First-principles data

Compound & Symmetry & System & measured & Theory & Static εr \\
\hline
SrMg2Sb2 & P-3m1 & - & - & DFT (PBE) & 16.4 \\
w-BN & P63mc & +2% biaxial strain in the (0001) plane & unstrained BN (cubic): static permittivity 7.1 (polycrystal, 298 K, hot-pressed compact of crystallites, infrared reflectivity oscillator analysis) & DFT (r2SCAN) & 7.1 \\
NaHF2 & R-3m & - & - & DFT (PBE) & 5.5 \\
low quartz (SiO2) & - & +3.6% biaxial strain parallel to (0001) & unstrained SiO2 (quartz, P3121): static permittivity 4.34 (single crystal, 290 to 295 K, at 30 MHz) & DFT (PBEsol) & 4.5 \\